Calculated properties

formula, case, theory, remark, E(parent bulk) − E(monoclinic P21/c bulk) [meV per cation]
a free-standing (112) film of 8 cation layers cut from tetragonal (P42/nmc) Hf0.5Zr0.5O2, "indexed on a 3.6 × 3.6 × 5.2 Å cell, Hf and Zr in alternate planes, with 3 × (O added as a peroxide) on each face per 37 Å² cell", LDA on r2SCAN+rVV10 geometries, not checked against measurements, 84.7
free-standing (001) slab of polar orthorhombic (Pca21) ZrO2 with 6 cation layers, "polar axis c, with 2 × (O added as a peroxide) on each face per 27 Å² cell, faces named by its polarization as cut", HSE06 on r2SCAN+rVV10 geometries, not checked against measurements, 62.7
substrate-free film comprising 5 (111) cation planes of the cubic HfO2 crystal (P-43m), "in-plane lattice relaxed, with areas as cut, bare, held to its symmetry", one-shot HSE06 on r2SCAN+rVV10 orbitals and geometries, not checked against measurements, 184.8